Simulation summary

r2SCAN run on AlCo₂Ge₂ (space group P-3m1), +1% (0001) biaxial strain finished: DOS near EF (about ±0.2 eV) = 0.373 states/eV per atom, strain energy = 1.939 meV/atom, mean biaxial stress (tension positive) = 2.463 GPa
HLE17 run on Zn₃MgSeTe₃ (space group R3m) finished: harmonic mean of the directional hole effective masses = 0.349 m0
BEEF-vdW run on Ag₂AuPdSc₂ (space group Amm2) finished: theoretical energy band gap = 0.00 eV
WC run on AlInCaCl₄F₂ (space group C2) finished: harmonic mean of the directional hole effective masses = 2.743 m0
PBEsol run on Sc₂Sr₃O₅S (space group P4/mmm) finished: elastic stiffness constant C33 = 108.3 GPa, elastic stiffness constant C44 = 9.41 GPa, isotropic Poisson ratio (VRH) = 0.364
PET-OMat-S (machine-learned potential) run on BiSbIn2O6 (space group Pmn21), -1% uniaxial strain along [001] finished: mean atomic volume = 14.0 Å^3/atom
MACE-MPA-0 (machine-learned potential) run on Pt₂MoTa (space group Pmmm) finished: incompressibility = 266 GPa
SOGGA11 run on Ga₃AgRh₂ (space group P4/mmm) (remark: doubtful: it relaxed to a cell whose proportions differ from the given one's by over 8%) finished: DOS near EF (about ±0.2 eV) = 0.405 states/eV per atom